First-principles data

Crystal & System & Theory & Effective coordination number of Tm & Mean bond length of Tm [Å] & Effective coordination number of Hf & Mean bond length of Hf [Å] & Effective coordination number of Zr & Mean bond length of Zr [Å] \\
\hline
polar orthorhombic (Pca21) Hf0.5Zr0.5O2 with Tm on 6.25% of the cation sites and compensating vacancies on 1.56% of the O sites & stress-free, one quasi-random Hf15Zr15Tm2O63 cell & r2SCAN+rVV10 & 6.4 & 2.238 & 6.7 & 2.131 & 6.6 & 2.142 \\